{"compound": "Na3InI2Cl4", "space_group": "P-1", "system": "under biaxial strain of +1% in the (001) plane", "method": "HSE06", "mean atomic volume [A^3/atom]": 30.4}
{"compound": "intermetallic Cu2Au2Ag", "space_group": "C2/c", "method": "r2SCAN", "mean atomic volume [A^3/atom]": 15.2}